DFT results

formula & case & method & remark & E$_{seg}$ vs. substitutional solute in bulk Ru (E$_{seg}$ < 0: segregation favored) [eV] \\
\hline
Sn solute at the (10$\bar{1}$1)[1$\bar{2}$10] symmetrical tilt grain boundary in hcp Ru & substituted for the most compressed Ru atom, one solute atom per 0.66 nm² of grain boundary & DFT-r2SCAN & this method missed its lab check & -0.22 \\